[HSE06] near-interfacial C-site Si in the SiO2/4H-SiC(11-20) system, 2.0 Å into the 4H-SiC from interface 1, at a site bonded to 4 Si (remark: one site in one model; shallow levels aren't counted; includes a wider rearrangement of the stack): stable charge with the Fermi level at the VBM of 4H-SiC = 2 e, stable charge with the Fermi level at the CBM of 4H-SiC = 0.00 e